Calculated properties

formula & space group & lab value & method & remark & energy of formation [eV/atom] \\
\hline
As2 Cs1 Mg2 Na1 & P4mm & - & optB88-vdW & - & -0.77 \\
Ge4 Ni1 Pt1 Y2 Zn2 & C222 & - & hybrid DFT (HSE06) & - & -0.71 \\
Ni3 Y1 Zn2 & P6/mmm & - & hybrid DFT (HSE06) & - & -0.33 \\
Nb1 Ni1 & P4/mmm & Nb1 Ni1 (phase not stated): formation enthalpy = -45.2 kJ/mol, or -0.234 eV/atom & SOGGA11 & - & -0.18 \\
Br1 Cl3 Cs1 Cu2 Tl1 & P1 & - & hybrid DFT (HSE06) & doubtful: it relaxed to a cell whose proportions differ from the given one's by over 8% & -1.11 \\
Cd3HgS3Te & R3m & - & hybrid DFT (HSE06) & - & -0.59 \\
Cd1 Cs1 Na1 S2 & I-4m2 & - & SevenNet-0 (machine-learned potential) & - & -0.96 \\
As1 Bi2 H3 Sr3 Zn3 & R3 & - & DFT (LDA) & - & -0.69 \\
Mg6SnAl & P4/mmm & - & DFT-PBEsol & - & -0.08 \\
Al5 Ir4 Ta1 & P4/mmm & - & hybrid DFT (HSE06) & - & -1.00 \\
Hf1 Pt1 S2 Se2 & P3m1 & - & r²SCAN+D3(BJ) & - & -1.09 \\
Ba1 Bi1 Li1 & P6$_3$/mmc & - & DFT (r2SCAN) & - & -1.04 \\